Calculated properties

- HfO2 (Pbcn, SG 60) with strontium at 3.12% of cation sites, charge neutrality being kept by oxygen vacancies at 1.56% of oxygen sites, film constrained in plane to the (001) net of the polar phase, biaxially strained by -3%, own lowest-energy orientation, alloy modeled by one Hf31SrO63 SQS: r2SCAN+rVV10 ECN(Sr) 5.8, d_mean(Sr), bond length 2.433 Å, ECN(Hf) 5.7, d_mean(Hf), bond length 2.065 Å, ECN(O) 2.8, d_mean(O), bond length 2.067 Å